DFT results

When a neutral native ruthenium interstitial in BaSrRu2O6 (No. 38) (30-atom cell) is calculated with r²SCAN, the mean density of states in a window of roughly ±0.4 eV centred on EF is 0.422 states/eV per atom.

When ordered PdTe0.5S1.5(001) (No. 4) (6.2 Å film) is calculated with PBE (remark: doubtful: the cells may differ in a second way, such as a distortion that only some of them made, so their differences needn't come from the stated change), the WF is 4.95 eV.

When InGaO3(0001) (No. 148) (14.1 Å film) is calculated with PBEsol, the surface formation energy is 1.19 J m⁻².

We ran rVV10 on a silicon-on-antimony substitution (site 1 of 2) in GeSb2S4 (No. 160) (1 in 8) and found that its calculated energy separation between the highest filled and lowest empty states is 0.000 eV.

When CdSiBi2(110) (No. 122) (4.6 Å film) is calculated with HSEsol, the calculated bandgap energy is 0.80 eV.

When ordered Si0.5Ge0.5O2 (No. 113) is calculated with HSE06@PBE, the calculated direct gap Eg,dir is 4.552 eV.

When a neutral native rhodium interstitial in Al2Rh (No. 123) (24-atom cell) is calculated with r²SCAN, the mean density of states in a window of roughly ±0.4 eV centred on EF is 0.307 states/eV per atom.

When HfZr2S2Se2Te2 (No. 5) is calculated with r2SCAN+D3(BJ), the E_form is -1.48 eV/atom.